Simulation summary

## α-cristobalite SiO2(101) with 4.9 single silanols per nm², P atom (in C4H12N2P; bonded to 2 N, and to O of the surface) of the adsorbed product of the step O-H* + P(NMe2)3 → O-P(NMe2)2* + HNMe2, coverage 0.61 per nm²
r2SCAN+rVV10 results
remark: the product may have lower forms
minimum bond distance r_min(P–N): 1.67 Å
largest bond length d(P–N): 1.72 Å
r(P_ads–O_surf): 1.63 Å
z coordinate relative to the highest non-hydrogen atom of the slab without adsorbate: 1.0 Å